{"formula": "tetragonal Mg₂PdAu₄Zn", "sg": "No. 123", "case": "neutral Zn on the Mg site (Zn_Mg) (next to 8 Au and 4 Zn), 32-atom cell", "xc": "r2SCAN meta-GGA", "average displacement of first-nearest-neighbor atoms away from the defect site [angstrom]": -0.020, "maximum atomic displacement in the host lattice [angstrom]": 0.035}